Computed values

| Crystal | Symmetry | Case | Theory | Heat of solution of Cu [eV] | Heat of solution of Cu at saturation [eV] | Change of volume by one atom of Cu [Å³] | Excess of the heat at saturation over that from the element [eV] |
|---|---|---|---|---|---|---|---|
| Co6GeB2 | Immm | dilute Cu dopant | r²SCAN | 0.40 | 0.40 | -0.3 | 0.00 |
| Hf6N | P-31m | dilute Cu solute | r²SCAN | 1.60 | 2.14 | -7.3 | 0.54 |
| V6Fe7 | R-3m | dilute Cu solute | r²SCAN | 0.19 | 0.19 | 0.4 | 0.00 |
| Ta-W compound Ta2W5 | R-3m | dilute Cu dopant | r²SCAN | 1.67 | 1.67 | -2.3 | 0.00 |
| Sc3Hf5N8 | R-3m | dilute Cu solute | r²SCAN | 1.74 | 1.74 | -1.0 | 0.00 |
| hcp Hf | - | dilute Cu dopant | r²SCAN | 0.70 | 1.16 | -10.7 | 0.46 |
| Ta-Mo compound TaMo5 | C2/m | dilute Cu dopant | r²SCAN | 1.37 | 1.37 | -3.1 | 0.00 |
| rock-salt HfN | Fm-3m | dilute Cu dopant | r²SCAN | 2.11 | 2.11 | -0.7 | 0.00 |
| MoSi | P4/nmm | dilute Cu solute | r²SCAN | 1.33 | 1.33 | -0.1 | 0.00 |
| V3GaC | Cmcm | dilute Cu solute | r²SCAN | 0.52 | 0.52 | -1.5 | 0.00 |
| Ta-W compound Ta4W | I4/m | dilute Cu dopant | r²SCAN | 0.80 | 0.80 | -3.6 | 0.00 |
| titanium niobium carbide (TiNbC2) | R-3m | dilute Cu dopant | r²SCAN | 2.68 | 2.68 | 8.4 | 0.00 |
| V2FeB2 | P4/mbm | dilute Cu solute | r²SCAN | 0.83 | 0.83 | 0.5 | 0.00 |
| epsilon-Co3N | - | dilute Cu dopant | r²SCAN | 0.43 | 0.43 | 0.9 | 0.00 |
| hafnium titanium nitride (Hf2Ti2N3) | C2/m | dilute Cu dopant | r²SCAN | 2.42 | 2.50 | 1.3 | 0.09 |
| NbMo5 | Cmmm | dilute Cu solute | r²SCAN | 1.27 | 1.27 | -5.3 | 0.00 |
| Ti4CN3 | Pm-3m | dilute Cu dopant | r²SCAN | 2.48 | 2.48 | 0.7 | 0.00 |
| Ca-Ta-Ir compound CaTa2Ir2 | I4/mmm | dilute Cu dopant | r²SCAN | 0.50 | 0.57 | -6.3 | 0.07 |
| Co21Al2B6 | Fm-3m | dilute Cu solute | r²SCAN | 0.12 | 0.12 | -0.2 | 0.00 |
| CoIr8 | I4/mmm | dilute Cu solute | r²SCAN | 0.30 | 0.30 | -2.1 | 0.00 |
| epsilon-W2C | - | dilute Cu dopant | r²SCAN | 1.08 | 1.08 | -1.5 | 0.00 |
| gallium titanium nitride (Ga2Ti5N3) | R-3m | dilute Cu dopant | r²SCAN | 0.42 | 0.42 | -0.9 | 0.00 |
| Ti-Rh-Al compound Ti2Rh5Al | Pbam | dilute Cu dopant | r²SCAN | 0.02 | 0.04 | -1.4 | 0.02 |
| niobium boride (Nb2B3) | Cmcm | dilute Cu dopant | r²SCAN | 1.09 | 1.09 | 7.7 | 0.00 |
| Zr8C3N4 | C2/m | dilute Cu solute | r²SCAN | 1.64 | 1.96 | 9.4 | 0.31 |
| magnesium niobium boride (MgNb2B6) | P6/mmm | dilute Cu dopant | r²SCAN | 1.34 | 1.34 | -0.7 | 0.00 |
| Ru-Rh compound Ru5Rh | Cm | dilute Cu dopant | r²SCAN | 0.71 | 0.71 | -1.1 | 0.00 |
| cobalt aluminum silicide (Co6AlSi) | P4/mmm | dilute Cu dopant | r²SCAN | 0.42 | 0.42 | 1.1 | 0.00 |
| Co28Al | I-43m | dilute Cu solute | r²SCAN | 0.26 | 0.26 | -1.2 | 0.00 |
| Zr6CN | P-31c | dilute Cu dopant | r²SCAN | 0.66 | 1.26 | 10.2 | 0.59 |
| Ta-Nb compound TaNb8 | I4/mmm | dilute Cu dopant | r²SCAN | 0.47 | 0.50 | -5.9 | 0.03 |
| V6C5 | P3112 | dilute Cu solute | r²SCAN | 2.46 | 2.46 | 0.8 | 0.00 |